NiPtGa (space group Pnma) was studied in DFT (r2SCAN), where its C44 equals 73.1 GPa, its C55 equals 26.1 GPa and its C66 equals 57.9 GPa.